Computed values

Compound	Symmetry	Case	Functional	Calculated width of the largest electronic gap close to E_F [eV]	Calculated energy gap between occupied and unoccupied states [eV]
In2GaAsSb2	I-4m2	neutral Sb vacancy, 30-atom cell	hybrid DFT (HSE06)	0.849	0.000